Simulation summary

| formula | system | theory | remark | d_min(Mo–Ir) across the lower Mo/upper Ir interface [Å] |
|---|---|---|---|---|
| bcc Mo(110)/fcc Ir(111) interface | the lowest in energy of 3 small samples, listed from the bottom up, matched at 14:15 surface cells, strained by up to 1.1%, each crystal's close-packed rows turned from the last one's by 11°, with about 25% of the atoms exchanged at random between the two interfacial planes | r2SCAN | the mixing is imposed, and needn't be stable | 2.43 |